Task: estimate the PBEsol result for the band of the Si-O stretch of OH bonded to Hf and Si (one mode per cell) at the reacting site before the step O-HfI3* + H2S → O-HfI2(SH)* + HI (earlier: HfI4 binds at O-H and loses I as HI) on α-cristobalite SiO2(101) with 4.9 single silanols per nm² (1.6 nm² cell) (remark: not checked against measurements; less sure, as it couples to atoms that were held; rough, from few k-points).
Answer: infrared intensity per cell, sum of the two in-plane polarizations 290 km/mol

Q: What does rev-vdW-DF2 give for one Ir atom filling a single Nb vacancy 3.3 Å beneath the Si-terminated (10-12) facet of NbSi2 (remark: this method missed its lab check on pure metals)?
A: The Ir-for-Nb substitution energy vs. solid iridium and niobium is 0.71 eV and the impurity segregation energy, E(this site) − E(same site type 4.1 Å deep) is -0.32 eV.

Task: estimate the RPBE on r²SCAN geometries result for Co migration by the vacancy mechanism in TiSi in Pnma (on Si's site, paired with a vacancy of Si, axes b < c < a, rich limits set by the pure elements or spontaneous vacancies, ignoring other compounds) (remark: the same calculation in r2SCAN missed its lab check; diffusion in real samples may be far faster).
Answer: Ti-rich activation energy for diffusion via equilibrium vacancies 3.45 eV and Si-rich activation energy for diffusion via equilibrium vacancies 4.92 eV

Q: What does rev-vdW-DF2 give for the reaction Ti(CH3CH(CH3)O)4* → Ti(CH3CH(CH3)O)3* + CH3CH(CH3)O* on Si-terminated C54-TiSi2(111) precovered with 2.8 CH3CH(CH3)O per nm² (slab area 1.82 × 10⁻¹⁴ cm² per cell) (remark: this method missed its lab check on clean surfaces' barriers; the surface itself rearranges; the search may have missed a lower arrangement of the layer; it binds differently on the clean surface)?
A: The ETS(covered) − ETS(clean), both relative to the gas phase is 0.93 eV.

Task: estimate the rev-vdW-DF2 result for the reaction MoF5* → MoF4* + F* on Mo(110) precovered with 10.7 Si per nm² (1.12 nm² cell).
Answer: stretched Mo-F bond length in the TS geometry (bond breaking) 3.23 Å, TS imaginary mode frequency with a frozen slab (absolute value) 26 cm⁻¹, total net Bader charge of the adsorbed species in the TS geometry -1.57 e and ZPE correction to the forward barrier 0.00 eV

Task: estimate the DD-PBE0 on HSE06 geometries result for a pair made of a substitutional zinc dopant and the cobalt interstitial in diamond cubic elemental silicon in Fd-3m (charge -1, spin 1, about C3v symmetry, nucleus: Zn with 4 Si at 2.30 to 2.43 Å and 1 Co at 2.40 Å, part of the defect, 2.4 Å from the atom with the most spin).
Answer: quadrupole coupling constant of ⁶⁷Zn -26.2 MHz and local spin population from Voronoi analysis 0.077 electrons

Q: What does r²SCAN on r²SCAN+rVV10 geometries give for a substrate-free HfO2 film 6 cation layers thick, cut parallel to the (001) plane of the monoclinic P21/c crystal (p(2×1), clean surfaces, 1 Y on Hf sites plus 1 H interstitial per 53 Å², dopants in the top cation layer) (remark: the same calculation in r2SCAN+rVV10 missed its lab check)?
A: The segregation energy relative to the middle of the film (negative = favorable) is -2.038 eV per Y.

Task: estimate the r²SCAN+rVV10//rev-vdW-DF2 result for adsorbed Cl on Rh-precovered (20.2 nm⁻²) Si-terminated RhSi(011) of MnP type (cell axes ordered b < a < c) (slab area 1.58 × 10⁻¹⁴ cm² per cell) (remark: the same calculation in rev-vdW-DF2 missed its lab check on clean surfaces).
Answer: adsorption energy (negative values indicate binding) -4.09 eV and coverage-induced change in adsorption energy from the clean surface (positive if weaker) -0.36 eV